single Ni adatom at a densely packed step edge of Rh(100)
functional: transition-state theory on PBEsol
remark: the same calculation in r2SCAN+rVV10 missed its lab check on barriers
per-path rate constant for interlayer hopping down the step at 25 °C: 8.3e-08 s⁻¹
per-path rate constant for interlayer hopping down the step at 100 °C: 0.00074 s⁻¹
per-path rate constant for interlayer hopping down the step at 250 °C: 24 s⁻¹
per-path rate constant for interlayer hopping down the step at 400 °C: 7400 s⁻¹